Compound  Space group  System  Functional  Remark  Result  experiment
LaCu₅  F-43m  -  DFT-r2SCAN  -  electronic density of states near the Fermi level (within about 0.2 eV) 0.490 states/eV per atom; Drude plasma energy ħω_p averaged over directions 3.688 eV; ρ × λ (directional average) 17.67 10⁻¹⁶ Ω m²  -
Au₂Ga₂S₃Se  C2  -  DFT-PBEsol  -  me* 0.19 m_0  -
příbramite (copper antimony diselenide)  Pnma  -  DFT-r2SCAN  -  density 5.926 g/cm3; mean NN distance 2.448 Å; cell length a 6.394 Å; cell length b 3.993 Å; c 15.07 Å; mean radius of the first coordination shell around the selenium site 2.446 Å  -
BaSrAg₂As₂  P-3m1  -  TASK  -  me* 0.07 m_0  -
RbIrSe₂  R3m  -  M11  -  theoretical energy gap 6.29 eV  -
CaScCu₂Si₂  P-3m1  in the CaScCu₂Ga₂ lattice  DFT (LDA)  -  theoretical energy gap 0.00 eV  -
LiScNiSi  F-43m  (001)-plane biaxial strain: -1.2%  rev-vdW-DF2  -  theoretical minimum direct band gap 1.065 eV  -
Y₃NiLi₂Al₃  P-62m  -  optB86b-vdW  -  electronic density of states near the Fermi level (within about 0.2 eV) 0.979 states/eV per atom; maximum atom-resolved spin moment 0.000 μB  -
yttrium scandate (YScO₃)  P2₁/m  -  DFT-HSE06  -  theoretical energy gap 5.69 eV  YScO3 (phase not stated): band gap = 5.8 eV (film, co-sputtered on Ge)
BaSrSc₂Se₆  Cm  in the BaSrSc₂Te₆ lattice  DFT-HSE06  -  theoretical minimum direct band gap 3.074 eV  -
BiSAt  P2₁/m  uniaxially strained by +3% along [100]  HSE06+D3(BJ)  without LO-TO splitting  highest Γ-point phonon frequency 259 1/cm  -
MgPb₃SnS₅  R3m  -  mBEEF  -  mean atomic volume 24.4 Å3/atom  -